First-principles data

CCl2F2 [Fdd2], (151) surface by r2SCAN+rVV10 -> specific surface energy 0.10 J/m2
Pd6Te [R-3m], (01-12) surface by r2SCAN -> specific surface energy 1.17 J/m2
Be$_2$Si$_2$As$_3$P [C2], (001) face by r2SCAN -> specific surface energy 1.09 J/m2
Na$_{13}$Cd$_2$ [P$\bar{1}$], (221) face by r2SCAN+rVV10 -> specific surface energy 0.31 J/m2
Sc7P3 [P63mc], (11-20) surface by r2SCAN -> specific surface energy 1.41 J/m2
Ta$_4$N$_5$ [I4/m], (100) face by PBEsol -> specific surface energy 2.00 J/m2
Rb$_2$HgAsBr$_6$ [Fm$\bar{3}$m], (311) face by r2SCAN+rVV10 -> specific surface energy 0.12 J/m2
Hf$_3$InN [Cmcm], (011) face by r2SCAN -> specific surface energy 1.83 J/m2